Simulation summary

With GGA-PBEsol, we obtain for beta-BaZn2As2 a mean density of states in a window of roughly ±0.2 eV centred on E_F of 0.057 states/eV per atom.

With r²SCAN, we obtain for BeHgCd2S4 (space group R3m) a hole effective mass m_h* harmonically averaged over directions of 0.392 m₀.